DFT results

When the reaction OH* + OctSH → C8H17S* + H2O (OctSH = 1-octanethiol) on a-SiO2 with a surface OH coverage of 4.1 per nm² (at a gas pressure of 10 Pa, in a 2.90 nm² simulation cell) is calculated with transition-state theory on ωB97M-V//r2SCAN+rVV10 (remark: not checked against measurements; one patch of a glass that a learned potential made; the slab has a lower form), the E_a,des of the gaseous product at 250 °C (Arrhenius) is 0.41 eV and the log10 k in s⁻¹ for the product desorption step at 250 °C is 11.5.